| compound | space group | system | method | average Ti–Au nearest-neighbor distance [Å] | average V–Au nearest-neighbor distance [Å] |
|---|---|---|---|---|---|
| Ti₀.₂₅V₀.₇₅Au₄ | I4/m | disordered solid solution | DFT-r2SCAN | 2.87 | 2.87 |